Simulation summary

With rSCAN, we obtain for ordered W0.5Mo1.5N (space group P-4m2) (P-4m2-type order, 33% pairs of dissimilar atoms) an average DOS within approximately ±0.4 eV of the Fermi level of 0.605 states/eV per atom.

Calculations on Cd (space group P6/mmm) with DFT-PBE (remark: without LO-TO splitting) yield a maximum zone-center phonon frequency (no LO-TO splitting) of 109 1/cm.

With RPBE, we obtain for a 2D slab of CdCu3O4 (remark: doubtful) a work function φ of 4.88 eV.

With DFT-r2SCAN, we obtain for Al2AsIn2Sb3 (space group Pmm2) (+1.6% isotropic strain within the (100) plane) a harmonic mean of the directional hole effective masses of 0.097 mₑ, a strain energy of 5.169 meV per atom and an avg. in-plane stress (+ = tension) of 1.681 GPa.